| Crystal | Case | Functional | Remark | Result |
|---|---|---|---|---|
| bare molybdenum (110) substrate | band of the antisymmetric N-C stretch of CH3 bonded to N (mixed with the rock of CH3 bonded to N; one mode per cell) at the reacting site after the step SiMe3(NMe2) → SiMe3* + NMe2*, 1.1 nm² per periodic cell | PBEsol | the product may have lower forms | mean bond length ⟨r⟩ of the stretching bonds 1.462 Å |
| interstitial H near the interface of Si3N4 on Si(111) | 2.4 Å into the Si from interface 2, bonded to 1 Si at charge +1, bonded to 1 Si at charge -1 | r2SCAN | one site in one model; one charge is only metastable; the same calculation in HSE06 missed its lab check | defect level (+1/0) above E_V of silicon 1.34 eV; defect level (+1/-1) above E_V of silicon 1.10 eV; defect level (0/-1) above E_V of silicon 0.86 eV |
| B at the coincidence-site interface joining Ru(0001) to TiN(001) | 1.01 nm² of interface per solute atom, surface cell ratio 16:11, relative rotation 4.3°, residual TiN strain 3.1% / -0.2% | r2SCAN | not checked against measurements; an idealized interface, with no sites tried inside the TiN | minimum segregation energy over all sites, relative to an interstitial site in bulk Ru (negative if bound) -1.57 eV |
| vitreous Ta3N5 | reaction Ta-N + HBr → Ta-Br + H-N of one molecule with one Ta-N bond, 2 Å reactive Ta–N bond, one picked for a low TS, attacked Ta: 5 N neighbours, leaving-group N: 3 Ta neighbours at 113° and 137° to the bond, before molecule arrival | r2SCAN+rVV10 | a learned potential made the glass | net charge on the attacked Ta by Bader partitioning 2.56 e; Bader effective charge of the departing N atom -1.53 e |
| hydroxylated monoclinic-phase HfO2(-111) at 2.3 terminal plus 2.3 bridging OH per nm² | reaction OH* + HCOOH → O2CH* + H2O (surface group's replacement), A_cell = 1.31 nm² | RPBE//r2SCAN+rVV10 | not checked against measurements | reaction energy with reactants and products at infinite separation -0.37 eV; reaction energy ΔE at the best site sampled, with reactants and products at infinite separation -0.61 eV; energy of the adsorbed products relative to the separated reactants, prior to desorption -0.92 eV; desorption energy E_des of the gaseous product 0.55 eV |
| pristine (10-10) facet of β-phase Si3N4 | surface N atom (bonded to 3 Si; 2.1 Å below the adsorbate-free surface's top heavy atom) beside intact adsorbed acetic acid, coverage = 0.76/nm2 | HSE06 ΔSCF on r2SCAN+rVV10 geometries | its lab check passed, but had no case like this; at best metastable, as a reacted form is lower; a bond of the surface opens | N 1s BE (vs. E_vac of the adsorbate-free surface, one-point calibration to experiment) 403.09 eV; XPS chemical shift of N 1s from the substrate component -0.50 eV |
| Ge on Hf's site near the interface of amorphous HfO2 on amorphous SiO2 | 0.1 Å into the amorphous HfO2 from interface 2, at a site bonded to 7 O, Fermi level at the VBM of amorphous HfO2, against Ge and hcp Hf | r2SCAN | one site in one model; not converged with the cell's size; not checked against measurements | formation energy (q = +1) 7.37 eV |
| elementary step Ni(CH2CHCH2)2* → Ni(CH2CHCH2)* + CH2CHCH2* on NiSi(111) (Ni/Si termination) precovered with 5.2 Cl per nm² | slab cell with a surface area of 1.16 nm² | r2SCAN+rVV10//rev-vdW-DF2 | the same calculation in rev-vdW-DF2 missed its lab check on clean surfaces' barriers; the layer rearranges into a higher form than its reference, and a lower one may exist; the search may have missed a lower arrangement of the layer; it binds differently on the clean surface | TS energy shift, covered minus clean surface, gas-referenced 1.15 eV |